DFT results

When full-Heusler AlCo2Mn is calculated with LDA, the density of states within about 0.2 eV of the Fermi level is 0.515 states/eV per atom, the mean Fermi velocity is 1.645 10⁵ m/s, the spin polarisation near the Fermi level is 76.72 % and the largest spin moment on one atom is 2.789 μB. When LaInTe2 (lanthanum indium telluride) in R3m (uniaxially strained by +1% along [11-20]) is calculated with GGA-PBEsol, the volume is 36.0 Å³/atom. We ran LDA on Ta2Zr2Ru in I4/mmm and found that its density of states within about 0.2 eV of the Fermi level is 1.021 states/eV per atom. When CaSnTe2 in P4/mmm is calculated with GGA-PBEsol, the volume is 31.3 Å³/atom. We ran LDA on the Ta-Rh-Zn compound TaRh2Zn in I4/mmm (remark: doubtful: it includes the strain energy of another functional's geometry) and found that its energy of formation is -0.59 eV/atom. We ran HSE on Ti2C in P-3m1 and found that its lowest optical phonon at the zone centre (negative if imaginary) is 264.8 cm⁻¹. When Ti6Al2O in Fm-3m is calculated with LDA, the lowest optical phonon at the zone centre (negative if imaginary) is 173.0 cm⁻¹. We ran GGA-PBEsol on the Ti-Ga compound Ti5Ga in Cmmm and found that its lowest optical phonon at the zone centre (negative if imaginary) is 153.6 cm⁻¹. We ran r²SCAN on Ba2SrCu3O6 in C2/m (+2.4% biaxial strain in the (100) plane, other dimensions held) and found that its mean distance to the nearest neighbour is 2.184 Å, its shortest distance from O to its first shell of neighbours is 2.008 Å and its longest distance from O to its first shell of neighbours is 2.019 Å. When LiBa2AgBi2 in P-6m2 is calculated with GGA-PBEsol, the elastic constant C44 is 24.55 GPa, the Poisson's ratio (Hill average) is 0.221, the longitudinal speed of sound in a polycrystal is 3.083 km/s, the transverse speed of sound in a polycrystal is 1.846 km/s and the elastic Debye temperature is 191.6 K. When BIn2P3 in I-4m2 is calculated with LDA, the energy of formation is 0.03 eV/atom. When the Pd-Ag compound Pd5Ag4 in I4/mmm is calculated with MACE-MPA-0 (machine-learned potential), the shear modulus (Hill average) is 39.76 GPa, the Young's modulus (Hill average) is 106.8 GPa, the elastic constant C11 is 183.5 GPa, the elastic constant C12 is 60.36 GPa, the elastic constant C13 is 98.48 GPa and the elastic constant C33 is 141.8 GPa. We ran rVV10 on As5B2In3 in Imm2 (remark: doubtful: it includes the strain energy of another functional's geometry) and found that its energy of formation is 0.12 eV/atom. We ran GGA-PBEsol on the Y-Au-Zn compound Y2Au2Zn in Cmmm and found that its density of states within about 0.2 eV of the Fermi level is 0.751 states/eV per atom, its shear modulus (Hill average) is 16.90 GPa, its Young's modulus (Hill average) is 47.27 GPa, its Poisson's ratio (Hill average) is 0.399, its longitudinal speed of sound in a polycrystal is 3.210 km/s and its transverse speed of sound in a polycrystal is 1.319 km/s. When AuInSb2 (gold indium antimonide) in P4mm is calculated with HISS+SOC, the volume is 24.1 Å³/atom. When Ba2SrCaCu in P4/mmm is calculated with r²SCAN, the resistivity times mean free path, ρλ (along c) is 31.53 10⁻¹⁶ Ω m². When Br5ILi2Te in Cm (uniaxially strained by +2% along [100]) is calculated with optB88-vdW, the volume is 29.6 Å³/atom. When Sr3Bi2O8 in R-3m is calculated with MS-B86bl (remark: doubtful), the hole mass (harmonic mean over directions) is 0.993 m_e. When the Mg-Ca-Au-Ag compound MgCaAuAg in F-43m is calculated with PET-OMat-S (machine-learned potential), the energy of formation is -0.49 eV/atom. When Cu2HgS2Se2Si in Fmm2 is calculated with GGA-PBEsol, the energy of formation is -0.36 eV/atom. We ran r²SCAN on AsF6InV in P3 and found that its mean electron mass is 1.41 m_e. We ran DD-RSH-CAM on 6H-CSi (+3% (11-20) biaxial strain) and found that its calculated band gap is 2.85 eV. Experiment gives unstrained CSi (6H, P63mc) a band gap of 2.86 eV (300 K). When Hf2NbC3 (hafnium niobium carbide) in P-3m1 (uniaxially strained by +1.6% along [0001]) is calculated with LDA, the volume is 11.7 Å³/atom. We ran r²SCAN on BCu2GaS4 in I-4 (uniaxial strain ∥ [100]: +4.5%, transverse dimensions constant) (remark: without LO-TO splitting) and found that its top optical phonon is 572 cm-1.